Simulation summary

| crystal | system | method | remark | ¹⁷O C_Q [MHz] | quadrupole asymmetry parameter η |
|---|---|---|---|---|---|
| amorphous InGaZnO4 | O atom (bonded to 3 In and 1 Zn; 3.33 Å from the defect) at an O vacancy (charge +2; the missing O was bonded to 1 In, 1 Ga and 1 Zn; nearest metals Zn at 2.3 Å, In at 2.6 Å, Ga at 2.7 Å, Zn at 3.2 Å and In at 3.4 Å) | r2SCAN meta-GGA | such values missed their lab check; a learned potential made the glass | 4.46 | 0.53 |